{"formula": "amorphous InGaZnO4", "case": "O atom (neighbours Ga at 1.85 Å (which has 4 O), In at 2.13 Å (5 O), In at 2.22 Å (6 O)), defect-free quenched model 1 in its rearranged, lower-energy state, convolved with a 1 eV broadening function, energy axis calibrated on the observed ZnO peak", "xc": "LAK with a full core hole on r2SCAN geometries", "remark": "not checked against measurements; a learned potential made the glass", "peak absorption cross section at the oxygen K edge (1st peak out of 3) [Mb]": 1.22, "oxygen K-edge photoabsorption cross section at peak 2 of 3 [Mb]": 0.69, "O K-edge XANES intensity at the top of peak 3 of 3 (as a cross section) [Mb]": 0.54}